Computed values

Formula	System	Method	Shortest N–H bond [Å]	max. N-H bond distance [Å]	Interatomic distance between bonded N and Si atoms [Å]	Surface–adsorbate N–Nb bond length [Å]	H···N hydrogen-bond length (as donor) [Å]
β-Si3N4(0001) surface with 6.0 NH2 and 6.0 NH groups per nm²	surface N atom (bonded to 2 H and Si, and to Nb of the adsorbate; donating an H bond to N; 0.1 Å above the adsorbate-free surface's top heavy atom) beside intact adsorbed NbCl5, 0.67 nm⁻² coverage	r2SCAN+rVV10	1.02	1.03	1.81	2.34	2.03